Computed values

DFT-PBEsol predicts that randomly distributed Lu_Al substitutional defects in Al₂Lu (Fd3̄m, cubic) (concentration 9% on the aluminum sublattice, 5.9 per 100 sites overall) has a g(EF), electronic density of states per atom at the Fermi level of 0.57 states/(eV atom). RPBE on rescaled r2SCAN geometries gives a free-standing 1.71 nm thick (0001) film of Ru (P63/mmc) (8 atomic layers, with 7.9 O atoms/nm² adsorbed in an ordered layer on the top face) a DOS at EF per conductor atom of 0.987 states/(eV atom). RPBE on rescaled r2SCAN geometries predicts that a free-standing 3.14 nm thick (100) film of IrAl (Pm-3m) (21 atomic layers, both faces Al-terminated) has a g(EF), electronic density of states per atom at the Fermi level of 0.294 states/(eV atom). DFT-r2SCAN gives a freestanding NW (wire axis ∥ [110], D = 0.77 nm) of TaP (I4₁md, tetragonal) (wire stoichiometry Ta₇P₇, 14 atoms in the 1D unit cell) (remark: partly reconstructed from the ideal cut) a g(EF), electronic density of states per atom at the Fermi level of 0.483 states/(eV atom). DFT-r2SCAN gives a freestanding NW (wire axis ∥ [110], D = 1.5 nm) of PtAl (P2₁3, cubic) (wire stoichiometry Al₄₂Pt₄₂, 84 atoms in the 1D unit cell) (remark: magnetic here, unlike the bulk, perhaps spuriously; functionals differ widely on its moments) a g(EF), electronic density of states per atom at the Fermi level of 0.318 states/(eV atom). LDA on PBEsol geometries gives amorphous Mo₃₀Si₄₅O₂₅ (a-Mo₃₀Si₄₅O₂₅) (melted and then quenched) (remark: its elements have begun to separate, so it may depend on the cell's size; a learned potential made the glass) an electronic DOS N(εF) per atom of 0.35 states/(eV atom). PBEsol on rescaled r2SCAN geometries gives a freestanding NW (wire axis ∥ [110], D = 0.61 nm) of Al₃Ti (I4/mmm, tetragonal) (D022 structure, 10 atoms per repeat, as Al7Ti3) a g(EF), electronic density of states per atom at the Fermi level of 0.915 states/(eV atom). RPBE on rescaled r2SCAN geometries predicts that a freestanding 1.09-nm-thick (110)-oriented thin film of Ir (Fm3̄m, cubic) (slab of 8 atomic layers, ordered Cl adlayer (9.5 atoms/nm²) on the top surface) (remark: functionals differ widely on its moments) has a DOS at EF per conductor atom of 1.40 states/(eV atom). DFT-PBEsol predicts that randomly placed interstitial N atoms in RhAl (Pm-3m) (6.1 per 100 lattice sites) (remark: a cell changed shape, which a film might not allow; not fully relaxed) has a g(EF), electronic density of states per atom at the Fermi level of 0.33 states/(eV atom). LDA on PBEsol geometries predicts that random vacancies on the Ni sublattice of NiAl (Pm3̄m, cubic) (concentration 24% on the nickel sublattice, 11.8 per 100 sites overall) has a g(EF), electronic density of states per atom at the Fermi level of 0.37 states/(eV atom). r2SCAN on PBEsol geometries predicts that randomly placed Al atoms on Ti sites in TiN (Fm-3m) (5.8 per 100 lattice sites, or 12% of the Ti sites) has a g(EF), electronic density of states per atom at the Fermi level of 0.36 states/(eV atom). DFT-PBEsol gives randomly distributed Os_Al substitutional defects in OsAl (Pm3̄m, cubic) (concentration 12% on the aluminum sublattice, 6.1 per 100 sites overall) (remark: run without spin, though such a defect may be magnetic) a g(EF), electronic density of states per atom at the Fermi level of 0.71 states/(eV atom). RPBE on rescaled r2SCAN geometries gives a freestanding 1.04-nm-thick (100)-oriented thin film of RuAl (Pm3̄m, cubic) (7 atomic layers thick, Al-terminated top and bottom, top side covered with 5.6 ordered H adatoms per nm²) a DOS at EF per conductor atom of 0.690 states/(eV atom). DFT-PBEsol gives oxygen atoms inserted at random interstitial positions in Al₃Nb (I4/mmm, tetragonal) (12.0 point defects per 100 sites of the D0₂₂ lattice) a g(EF), electronic density of states per atom at the Fermi level of 0.16 states/(eV atom). DFT-r2SCAN gives a freestanding 1.84-nm-thick (100)-oriented thin film of Al₃Sc (Pm3̄m, cubic) (9-atomic-layer slab with two Al-terminated surfaces) a g(EF), electronic density of states per atom at the Fermi level of 0.243 states/(eV atom). RPBE on rescaled r2SCAN geometries predicts that a freestanding 1.75-nm-thick (100)-oriented thin film of CoSi (P2₁3, cubic) (thickness 32 atomic layers, two mixed Co/Si surfaces, each cut 0.87 Å above the underlying Co/Si layer) (remark: functionals differ widely on its moments) has a g(EF), electronic density of states per atom at the Fermi level of 0.465 states/(eV atom). LDA on PBEsol geometries predicts that randomly distributed O_N substitutional defects in Mo₂N (I4₁/amd, tetragonal) (concentration 36% on the nitrogen sublattice, 12.0 per 100 sites overall) (remark: the perfect host distorts too; even the perfect host changes shape in PBEsol, so it may not keep this structure; a cell changed shape, which a film might not allow) has a g(EF), electronic density of states per atom at the Fermi level of 0.68 states/(eV atom). LDA on PBEsol geometries predicts that amorphous WSi₂ (a-WSi₂) (melted and then quenched) (remark: not fully relaxed; a learned potential made the glass) has an electronic DOS N(εF) per atom of 0.38 states/(eV atom) and an energy above the I4/mmm crystal of 0.471 eV/atom. DFT-PBEsol predicts that a freestanding 0.8-nm-thick (110)-oriented thin film of CoAl (Pm3̄m, cubic) (slab of 4 atomic layers, ordered H adlayer (8.9 atoms/nm²) on the top surface) has a DOS at EF per conductor atom of 0.686 states/(eV atom). PBEsol + non-self-consistent spin-orbit coupling on rescaled r2SCAN geometries predicts that a freestanding NW (wire axis ∥ [100], D = 0.43 nm) of RhSi (Pnma, orthorhombic) (wire stoichiometry Rh₃Si₃, 6 atoms in the 1D unit cell) (remark: partly reconstructed from the ideal cut) has a g(EF), electronic density of states per atom at the Fermi level of 0.289 states/(eV atom). DFT-PBEsol gives randomly distributed B_Si substitutional defects in NiSi (Pnma, orthorhombic) (concentration 6% on the silicon sublattice, 3.1 per 100 sites overall) a g(EF), electronic density of states per atom at the Fermi level of 0.27 states/(eV atom). DFT-r2SCAN predicts that a freestanding 0.64-nm-thick (001)-oriented thin film of TiSi₂ (Fddd, orthorhombic) (a < b < c, 3 atomic layers thick, ordered Cl adlayer on the top surface at 5.1 atoms/nm²) has a DOS at EF per conductor atom of 0.720 states/(eV atom). PBEsol + non-self-consistent spin-orbit coupling on rescaled r2SCAN geometries predicts that a freestanding 1.21-nm-thick (110)-oriented thin film of Rh (Fm3̄m, cubic) (9 monolayers) (remark: functionals differ widely on its moments) has a g(EF), electronic density of states per atom at the Fermi level of 1.58 states/(eV atom). RPBE on rescaled r2SCAN geometries gives a free-standing 1.26 nm thick (10-10) film of WC (P-6m2) (10 atomic layers, unlike faces with the top one C-terminated) (remark: functionals differ widely on its moments) a g(EF), electronic density of states per atom at the Fermi level of 0.370 states/(eV atom).